Relaxed structures from a DFT study of the gas-phase protolysis Nb(CH3)3Cl2 + HCOOH → Nb(HCOO)(CH3)3Cl + HCl

They can include metastable forms and fragments. Learned potentials proposed many of the starting structures.

A free molecule (4 C, 1 Cl, 10 H, 1 Nb and 2 O atoms, singlet), relaxed in ωB97X-D3(BJ):
18
pbc="F F F"
Nb 0.043 0.322 0.461
C 1.419 -1.263 0.789
H 1.139 -1.883 1.654
H 2.412 -0.813 0.959
H 1.475 -1.889 -0.118
C -1.485 -1.166 0.788
H -1.493 -1.959 0.026
H -2.477 -0.687 0.818
H -1.292 -1.616 1.777
C -1.114 0.431 -1.367
H -0.757 1.223 -2.04
H -2.18 0.598 -1.152
H -1.007 -0.542 -1.875
Cl -0.416 1.269 2.498
O 0.474 2.433 -0.153
C 1.456 2.028 -0.825
H 2.165 2.738 -1.29
O 1.637 0.776 -0.949

A free molecule (4 C, 1 Cl, 10 H, 1 Nb and 2 O atoms, singlet), relaxed in ωB97X-D3(BJ):
18
pbc="F F F"
Nb -0.209 -0.239 0.13
C 1.287 -1.712 0.486
H 1.02 -2.327 1.359
H 2.233 -1.176 0.679
H 1.43 -2.361 -0.393
C -0.637 0.764 1.957
H 0.239 1.391 2.198
H -0.809 0.035 2.764
H -1.516 1.422 1.86
C -1.344 -0.044 -1.69
H -0.917 0.695 -2.381
H -2.372 0.253 -1.425
H -1.378 -1.029 -2.182
Cl -1.822 -1.809 0.661
O 1.45 0.341 -1.222
C 1.224 1.567 -1.026
H 1.882 2.341 -1.465
O 0.238 1.889 -0.308
